First-principles data

crystal & space group & system & functional & remark & result & lab value \\
\hline
Zr4GaSi & P4/mcc & (101) surface, 8.3 Å film & r2SCAN+SOC & - & E_vac − EF 3.46 eV & - \\
La8P4SeS2 & C2/m, monoclinic & - & r²SCAN & - & average DOS within approximately ±0.4 eV of the Fermi level 0.546 states/eV per atom; GH 39.92 GPa; Young's modulus (Voigt–Reuss–Hill average) 100.5 GPa; excess enthalpy over a mechanical mixture of C2/m La8P4S3 and C2/m La8P4Se3 -0.753 meV atom⁻¹; Poisson's ratio (Voigt–Reuss–Hill average) 0.258; longitudinal wave velocity of the polycrystalline aggregate 4.811 km/s & - \\
InGa5Se5S & Cm, monoclinic & ultrathin sheet, 1-layer & LDA & doubtful: it includes the strain energy of another functional's geometry & E_form -0.54 eV/atom & - \\
gadolinium copper oxide GdCuO3 & Pnma, orthorhombic & - & PBEsol & - & E_form -2.06 eV/atom & - \\
CdNiF4 & Cmmm & - & PBEsol & - & average electron effective mass 1.26 m0 & - \\
BaIr & P63/mmc & neutral Ir vacancy (site 1 of 2), 32-atom cell, Ir-rich & r²SCAN & - & formation energy 1.41 eV & - \\
Cr-Ir compound Cr5Ir & P4/mmm, tetragonal & neutral Va_{Ir}, 24 atoms per supercell & PBEsol & doubtful & mean radial shift ⟨Δr⟩ of the defect's first neighbours (negative if inward) -0.055 Å; displacement d_max of the most displaced host atom 0.138 Å & - \\
Sc-Ni-Au compound ScNi4Au & F-43m, cubic & - & r²SCAN & - & unit-cell parameter a 6.755 Å & a = 6.828 Å (MgSnCu4 type, X-ray powder diffraction) \\
Sn-Hg-Bi compound Sn2HgBi2 & P-1, triclinic & - & PBEsol & - & E_form 0.01 eV/atom & - \\
InGa4P2Sb3 & R3m, rhombohedral & - & r²SCAN & - & unit-cell parameter a 4.213 Å; unit-cell edge length c 51.62 Å; mass density 5.155 g/cc; average nearest-neighbor distance 2.498 Å; closest atom–atom distance 2.359 Å & - \\
lithium ruthenium oxide LiRuO3 & C2/m, monoclinic & - & PBEsol+DMFT & - & maximum long-time d-shell magnetic moment in the paramagnetic phase 0.316 Bohr magnetons; largest equal-time local magnetic moment of any d shell 1.708 Bohr magnetons; quasiparticle mass enhancement 1.335 & - \\
Co-Pt compound CoPt4 & - & (10-11)-oriented film, thickness ≈ 7 Å, indexed as {733} in the underlying cubic cell & vdW-DF-cx & - & magnetization M 0.54 μB/atom & - \\
cesium copper antimonide Cs5CuSb2 & R-3m, rhombohedral & (11-20)-oriented surface, film thickness 9.5 Å & HSE06 & - & E_vac − E_VBM 2.22 eV & - \\
Pt-Cu compound Pt2Cu & Cmcm, orthorhombic & (100)-oriented surface, film thickness 3.8 Å & r2SCAN+SOC & - & E_vac − EF 5.17 eV & - \\
Zr2PbC MAX phase & - & (11-20)-oriented surface, film thickness 8.4 Å & r2SCAN+SOC & - & E_vac − EF 3.48 eV & - \\
GaAl5P6 & P-4m2 & - & DD-RSH-CAM & - & calculated largest gap near EF 2.391 eV; calculated HOMO-LUMO energy gap ΔEHL 2.391 eV & - \\
chromium tungsten boride Cr3W3B8 & P-1, triclinic & - & BEEF-vdW & doubtful: it includes the strain energy of another functional's geometry & E_form -0.35 eV/atom & - \\
nickel fluoride NiF3 & - & (11-20)-oriented film, roughly 10 Å in thickness, outermost F sites occupied by Cl & HSE03 & - & magnetization M 0.38 μB/atom & - \\
thortveitite (Sc2Si2O7) & C2/m, monoclinic & La_{Sc}, substitution level 1/6 & HSE06 & - & calculated largest gap near EF 6.504 eV; calculated HOMO-LUMO energy gap ΔEHL 6.504 eV & - \\
scandium silver indium oxide ScAg2InO4 & P-3m1, trigonal & (10-10)-oriented surface, film thickness 8.4 Å & HSE06 & - & average nearest-neighbor distance 2.068 Å; film thickness (nucleus to nucleus) 7.596 Å; closest atom–atom distance 2.014 Å & - \\
Hf2Pd2Cu2InGa & P-4m2, tetragonal & - & rMS-RPBEl & - & average DOS within approximately ±0.4 eV of the Fermi level 0.376 states/eV per atom & - \\
Cd2SSe & Pm, monoclinic & In_{Cd} (site 1 of 6), substitution level 1/12 & r²SCAN & - & ΔE_sub 0.92 eV & - \\
Ni-In compound Ni2In3 & P-3m1, trigonal & Mn_{In} (11-fold site), substitution level 1/18 & r²SCAN & - & unit-cell parameter a 4.368 Å; unit-cell edge length c 5.278 Å; doped-site bond distance d_avg, averaged over the 11 nearest neighbours 2.833 Å; relative change in volume per atom -0.871 % & - \\
Y3Ag2In & P4/mmm & (110) surface, 5.1 Å film & HSE06 & - & calculated band gap Eg 0.00 eV & - \\
GeO & - & S_{O} in a sheet, substitution level 1/16 & LDA & doubtful & E_vac − E_CBM 3.23 eV & - \\
Mg11ScB4N12 & Cm & close pair & r²SCAN & doubtful & pair interaction energy (negative = attractive) -0.262 eV & - \\
W2Mo3S6Se4 & Cm, monoclinic & - & r2SCAN+D3(BJ) & - & directional harmonic mean hole mass ⟨1/mh*⟩⁻¹ 0.771 m0 & - \\
lead niobium fluoride PbNbF6 & Fm-3m, cubic & - & PBEsol & without LO-TO splitting & highest-frequency Γ mode without LO–TO splitting 579 cm-1 & - \\
Nb2Te3 & P21/m & (010) surface, 3.6 Å film & r²SCAN & - & E_vac − E_VBM 4.68 eV & - \\
Sc5SiSe4 & I4/m, tetragonal & (100)-oriented surface, film thickness 17.1 Å & PBEsol & - & specific surface energy 0.95 J m⁻² & - \\
Zr2N2O & I4/mmm, tetragonal & (100)-oriented surface, film thickness 10.0 Å & r2SCAN+D3(BJ)-ATM & - & E_vac − E_CBM 2.39 eV & - \\
indium gallium zinc oxide InGaZnO4 & R3m, rhombohedral & Si_{O} (next to 3 Ga), substitution level 1/28 & r²SCAN & - & ΔE_sub 6.81 eV & - \\